First-principles data

BEEF-vdW gives the (11-20) surface of Sc4GaGeC2 (P-6m2) (4.9 Å film) an electronic density of states near the Fermi level (within about 0.2 eV) of 0.305 states/eV per atom.